DFT results

Crystal; Symmetry; System; Theory; Remark; Result
CaO2; Pa-3; -; r2SCAN, averaged at 300 K, over all directions; -; mean hole mass 3.05 mₑ
SnTa2O6; P-1; -; r2SCAN, for its lowest face; -; "surface energy 0.00 J/m²; ionisation energy of the face 6.04 eV"
MgBeSe2; Pna2_1; -; HSE06; -; "calculated least direct gap 4.17 eV; calculated band gap with spin-orbit coupling 4.04 eV"
CdBeSiS4; I-4; -; G0W0@r2SCAN; -; "least direct gap by G0W0 from r2SCAN 4.56 eV; excess of the least direct gap over the band gap by G0W0 from r2SCAN 0.16 eV"
PaCo4B; P6/mmm; -; r²SCAN; -; "density 11.04 g/cm³; energy above competing phases 33 meV/atom; cohesive energy 5.50 eV/atom; states at Fermi level 0.99 per eV per atom"
Mo5ReAsTe7; P1; -; r²SCAN; -; formation energy -0.23 eV per atom
YSiTe3; R-3; -; r²SCAN; -; electronic permittivity by r2SCAN 7.96
BaThAlP3; Pnma; -; r²SCAN; -; volume 24.8 Å³ per atom
Y16Si11Te; P-4; -; r²SCAN; the magnetic order is undecided; magnetic moment 0.03 μB per atom
Ti3Cu2ZnGa6; Cmmm; -; r2SCAN+rVV10; -; "density 7.30 g/cm³; energy above competing phases -9 meV/atom; cohesive energy 4.00 eV/atom; states at Fermi level 0.33 per eV per atom"
Ti5Si3C(10-11) slab; P6_3/mcm; -; r²SCAN; -; surface energy 2.29 J/m²
GdSc23Te12S24; Pmm2; -; r2SCAN+rVV10; -; formation energy -1.94 eV per atom
La3AlSe6; Cmc2_1; arsenic-on-selenium substitution; the study of a defect in DD-RSH-CAM (on r2SCAN's structures); -; "defect's donor level by DD-RSH-CAM, below the conduction-band bottom 1.97 eV; defect's acceptor level by DD-RSH-CAM, above the valence-band top 0.96 eV; defect's deepest level by DD-RSH-CAM, from the nearer band edge 0.96 eV"
LaTc4Ge2; Cmmm; -; r²SCAN; -; formation energy -0.46 eV per atom
CsBiF6; R-3; -; r²SCAN; -; "hole self-trapping energy 1.51 eV; depth of the self-trapped hole's level 3.94 eV"
Sr4Sm4Ga3AlO16; P1; -; r²SCAN; -; holes' distance to the next band at their edge 0.07 eV
Al2Cr2WO12; P-1; -; r²SCAN; -; formation energy -2.33 eV per atom
Ba4Ta2S9; Imm2; -; r²SCAN; -; volume 28.3 Å³ per atom
LaIr; I4_1md; -; r²SCAN; -; magnetic moment 0.00 μB per atom
MgBeTe2; I-42d; -; a fit to the RPA's screening (on r2SCAN's bands); -; inverse range of the screening 1.15 Å⁻¹
Bi2O3(111) slab; I2_13; -; r²SCAN; perhaps lowered by a distortion; surface energy 0.40 J/m²
SrCo2Al9(11-20) slab; P6/mmm; non-spin-polarized; r²SCAN; -; work function 4.06 eV
YGa3Te6; P-31c; -; r2SCAN+rVV10; -; "shear modulus 9 GPa; Young's modulus 22 GPa"
LiNiAl2(102) slab; P4/mmm; non-spin-polarized; r²SCAN; -; surface energy 1.27 J/m²